DFT results

With r2SCAN+D3(BJ), we obtain for C18H16N2O4 (P-1, No. 2) (at a pressure of 3 GPa) (remark: doubtful) an electron band mass of 2.59 m0.

With r2SCAN+D3(BJ), we obtain for As1 N9 (R-3, No. 148) (fixed SbN9 cell) an electron band mass of 2.12 m0.

Calculations on In2 O6 Pb1 Zr1 (R3, No. 146) with r²SCAN yield an electron band mass of 0.92 m0.

With HLE16, we obtain for Al2 As4 B4 P1 Sb1 (Cm, No. 8) an electron band mass of 0.40 m0.

With TASK, we obtain for GaBN2 (P-6m2) an electron band mass of 0.87 m0.

With r²SCAN, we obtain for Au3NbS2Se2 (Cmm2) an electron band mass of 0.23 m0.

Calculations on C16H8N2 (P-1) (at 3 GPa) with SCC-DFTB+LJ (tight binding) (remark: doubtful) yield an electron band mass of 5.85 m0.

Calculations on strontium peroxide (SrO2) (I4/mmm, No. 139) (at a pressure of 6 GPa) with HSE06 yield an electron band mass of 0.57 m0.

With r²SCAN, we obtain for H5 Rb4 Tl1 (R-3m, No. 166) an electron band mass of 0.74 m0.

With SCAN+rVV10, we obtain for Li2Ti7Nb6O30 (P3) (-3% uniaxial strain along [1-100]) an electron band mass of 2.77 m0.

Calculations on Ruddlesden-Popper barium orthostannate (uniaxial [110] strain of +2%, laterally clamped) with LDA yield an electron band mass of 0.37 m0.

Calculations on C10H10Br2N2 (P-1, No. 2) (at a pressure of 2 GPa) with HSE06+D3(BJ) yield an electron band mass of 1.69 m0.

Calculations on cesium tribromide (CsBr3) (R-3m, No. 166) with HLE17 yield an electron band mass of 1.86 m0.

With LMBJ, we obtain for Hg1 S2 Se2 Zn3 (R3m, No. 160) an electron band mass of 0.20 m0.

Calculations on PdO2F2 (P-1) with r2SCAN+D3(BJ) yield an electron band mass of 2.12 m0.

With HSE06+D3(BJ), we obtain for IFCl2 (P-1) (remark: doubtful) an electron band mass of 0.83 m0.

With MGGAC, we obtain for Cd1 Pb4 Se3 Te2 (Cm, No. 8) an electron band mass of 0.26 m0.

With vdW-DF-cx, we obtain for In2Ga2STe3 (P3m1) an electron band mass of 0.08 m0.

With LDA+U, we obtain for Li8 O8 Pb1 Sn1 (Amm2, No. 38) an electron band mass of 0.54 m0.

With PBEsol, we obtain for Cl8 Hg2 K2 Pd1 (C2/m, No. 12) ((100)-plane biaxial strain: -1.5%) (remark: doubtful) an electron band mass of 1.46 m0.

Calculations on Al1 Cu1 F4 (P-43m, No. 215) (at a pressure of 4 GPa) with r²SCAN yield an electron band mass of 0.55 m0.

With HSE06, we obtain for bismuth phosphate (BiPO4) (I4_1/a, No. 88) an electron band mass of 0.62 m0.

With LDA, we obtain for boron oxide-I (uniaxial [0001] strain of +3%, laterally clamped) an electron band mass of 1.60 m0.

Calculations on C4H6 (C2/m, No. 12) with rVV10 yield an electron band mass of 0.69 m0.

Calculations on Mg2 N4 Si1 Sn1 (Aem2, No. 39) with r²SCAN yield an electron band mass of 0.27 m0.

Calculations on Pb6 S1 Se1 Te4 (Cm, No. 8) with AM05 yield an electron band mass of 0.14 m0.

Calculations on HgMg3S4 (R3m) with PBEsol yield an electron band mass of 0.18 m0.

With r2SCAN+D4, we obtain for C5H5FAtN (P21/m) (remark: doubtful) an electron band mass of 2.12 m0.

Calculations on KF5 (I41/amd) with r2SCAN+D3(BJ) yield an electron band mass of 0.47 m0.

Calculations on Li1 O2 Y1 (P6_3/mmc, No. 194) with r²SCAN yield an electron band mass of 0.53 m0.

Calculations on a 2D sheet of Cl2 Nb1 Se2 (+2% in-plane uniaxial strain perpendicular to the shortest lattice vector) with GLLB-SC yield an electron band mass of 1.52 m0.

With MS2, we obtain for aluminum titanate (Al2TiO5) (Pnnm, No. 58) (at a pressure of 20 GPa) an electron band mass of 1.93 m0.